r2SCAN meta-GGA gives an O atom (bonded to 3 Ga; 2.90 Å from the defect) at interstitial H (charge -1; as H on metal; nearest metals Zn at 1.7 Å, Zn at 1.9 Å, In at 2.2 Å, Ga at 2.7 Å and Ga at 3.1 Å) in melt-quenched amorphous InGaZnO4 (quench rate 3 K/ps) (remark: not checked against measurements; a learned potential made the glass; usually not the lowest form at this charge; includes a lasting rearrangement of the glass; without the cell's charged background, about 0.2 eV higher per unit of positive charge; with the core hole its sign may differ) an O 1s XPS binding energy shift (initial-state approximation) referenced to the mean of all O sites in the defect-free film of -0.01 eV and an O 1s BE shift (initial state only, same atom, defective minus pristine) of 0.16 eV.